Calculations on a C atom (in C5H9N2, which has no bond to the surface; bonded to H, C and N; one of 2 alike) of reacted 1,3-dimethylimidazol-2-ylidene (turned into C5H9N2 (with H from the slab, with no bond to the surface)) on a-SiO2 with 2.1 OSiMe3/nm² and 2.1 OH/nm² (adsorbed at an areal density of 0.69/nm²) with PBEsol ΔSCF on r2SCAN+rVV10 geometries (remark: its lab check passed, but had no case like this; one small patch, and a learned potential made the glass; the surface is metastable, as it has a lower form; other products may be lower) yield a C 1s BE (vs. E_vac of the adsorbate-free surface, one-point calibration to experiment) of 291.76 eV.